First-principles data

Crystal & System & Functional & Remark & Result \\
\hline
α-cristobalite SiO2(101) with 4.9 single Si-OH groups per nm² & reaction O-H* + Si2H6 → O-SiH3* + SiH4 (first ligand exchange), 1.63 nm² cell & transition-state theory on rev-vdW-DF2//r²SCAN+rVV10 & r2SCAN+rVV10 missed its lab check on barriers; a lower path may exist & decadic logarithm of the rate per available site in 1/s, from the gas phase over the barrier, at 1 Torr and 100 °C -17.1; decadic logarithm of the rate per available site in 1/s, from the gas phase over the barrier, at 1 Torr and 200 °C -13.2; decadic logarithm of the rate per available site in 1/s, from the gas phase over the barrier, at 1 Torr and 300 °C -10.6; decadic logarithm of the rate per available site in 1/s, from the gas phase over the barrier, at 1 Torr and 400 °C -8.8; log10 of the rate constant in s⁻¹ from the adsorbed state at 100 °C -10.4; log10 of the rate constant in s⁻¹ from the adsorbed state at 200 °C -5.8 \\
Si(111), with one H on each top Si atom & etch step (*Si)2Si(OH)2 + HF(g) → (*Si)SiF(OH)2 + *SiH (HF breaking the Si-Si back bond; once the site has reacted with 1 H2O), 1.15 nm² cell & transition-state theory on ωB97M-V//r²SCAN+rVV10 with a CCSD(T) cluster correction & r2SCAN+rVV10 missed its lab check on barriers & log10 of the rate in s⁻¹ at which a free site reacts over the barrier with the gas at 1 Torr, 25 °C -20.4; log10 of the rate in s⁻¹ at which a free site reacts over the barrier with the gas at 1 Torr, 250 °C -10.7; log10 of the rate in s⁻¹ at which a free site reacts over the barrier with the gas at 1 Torr, 600 °C -5.3; log10 of the rate constant (s⁻¹) from the adsorbed state at 25 °C -17.0; log10 of the rate constant (s⁻¹) from the adsorbed state at 250 °C -4.4; log10 of the rate constant (s⁻¹) from the adsorbed state at 600 °C 2.4 \\